Calculated properties

interstitial H in a-InGaZnO4 at a reduced density of 4.75 g/cm³, E_F = E_CBM, μ = ½E(H2)
functional: DD-PBE0
remark: a learned potential made the glass; not checked against measurements
standard deviation of the site-dependent formation energy for the charge state q = +1: 0.25 eV
intersite standard deviation of the energy of formation at charge -1 (hydride centres only at charge -1): 0.37 eV